a (001) superlattice of rutile TiO2 and GeO2, 2 and 1 cation planes in turn, stress-free, space group P21/c, the ideal rutile cell's axes a ≤ b, single domain at 0 K and fixed strain
functional: LDA
remark: the same calculation in r2SCAN+rVV10 missed its lab check; its symmetry isn't settled; undoped rutile TiO2 comes out much too soft
directionally averaged static relative permittivity εr: 62.7
cross-plane static dielectric constant κ: 54.9
total (electronic + ionic) dielectric constant along a: 66.2
total (electronic + ionic) dielectric constant along b: 67.0
static dielectric constant along c: 54.9

adatom of O on free-standing monolayer MoS2 (2H) under 2% biaxial compression
functional: HSE06
remark: such values missed their lab check
(0/-) acceptor level above the valence band: 2.66 eV
(0/-) acceptor level below the conduction band: -0.16 eV
Fermi-level position of the 0/-1 charge-state transition, with the vacuum level as zero: -3.63 eV